Computed values

| Formula | System | Theory | Remark | Gibbs free energy of the reactant complex relative to the separated reactants at 25 °C [kJ/mol] | Gibbs free energy of the first transition state (Si-F bond formation and H transfer) relative to the separated reactants at 25 °C [kJ/mol] | G_rel of the 1st intermediate (adduct, T = 25 °C, referenced to separated reactants) [kJ/mol] | Gibbs free energy of the second transition state (H transfer) relative to the separated reactants at 25 °C [kJ/mol] | Gibbs free energy of the second intermediate (adduct) relative to the separated reactants at 25 °C [kJ/mol] | TS3 free energy vs. free reactants (Si-N bond rupture, 25 °C) [kJ/mol] |
|---|---|---|---|---|---|---|---|---|---|
| the aqueous cleavage of the Si-N bond of SiCl(OH)2-NHSiH3 (a cluster model of nitride with leftover Cl) by H2F3⁻ | 3 further explicit waters, etchant at 1 mol/L, associative path | ωB97M-V/C-PCM//B3LYP-D4 | this method missed its lab check | 10.3 | 38.1 | -2.5 | 17.5 | -18.7 | -2.8 |